We ran ωB97M-V/SMD//B3LYP-D4 on the Y(OH)$_{2}$(H$_{2}$O)-OY(OH)$_{2}$(H$_{2}$O) cluster model of Y$_{2}$O$_{3}$ at the intermediate of its aqueous Y-O bond cleavage by HF with H$_{3}$O⁺ (3 further explicit waters, etchant at 1 mol/L, its parts already together, a path on which the metal first binds the new group; at this point: with the bond whole and a new group other than water on the metal) and found that its Wiberg index of the scissile Y–O bond to the leaving group is 0.44, its partial charge on the central Y from IAO population analysis is 1.50 e, its IAO charge on the leaving O is -0.84 e and its new-bond Y–F Wiberg index is 0.61.